Simulation summary

| Formula | System | Method | Remark | Mean bond distance of the stretching bonds [Å] |
|---|---|---|---|---|
| α-cristobalite SiO2(101) with 4.9 single silanols per nm² | band of the Si-O stretch of OH bonded to Si and Zr (one mode per cell) at the reacting site after the step O-SiMe3* + ZrCl4 → O-ZrCl3* + SiMe3Cl (earlier: SiMe3(NMe2) binds at O-H and loses NMe2 as HNMe2), 1.6 nm² cell | rev-vdW-DF2 | the product may have lower forms | 1.684 |